Calculated properties

At the RPBE//rev-vdW-DF2 level, the reaction WCp2* + O* → W(Cp)* + cyclo[CH(O)CHCHCHCH]* on W(110) (remark: this method puts whole depositions too far uphill) shows a reaction energy E_rxn, non-interacting separate adsorbates of 1.22 eV.